Calculated properties

| Compound | Case | Functional | Remark | Binding energy of the Al 2p3/2 photoemission line (zero at the Fermi level, calibrated using one measured line) [eV] | E_B(Al 2p3/2) − E_B(substrate Al 2p3/2) [eV] | Initial-state term of ΔE_B(Al 2p3/2) relative to the substrate line [eV] | Final-state relaxation term in BE(Al 2p3/2) − BE(substrate Al 2p3/2) [eV] |
|---|---|---|---|---|---|---|---|
| Al(111) (clean surface) | surface Al atom (bonded to 9 Al, and to I of the adsorbate; 0.2 Å above the adsorbate-free surface's top heavy atom; one of 2 alike) beside intact adsorbed SiH2I2, adsorption density 0.91 nm⁻² | r2SCAN ΔSCF on r2SCAN+rVV10 geometries | its lab check passed, but had no case like this | 72.91 | 0.26 | 0.28 | -0.02 |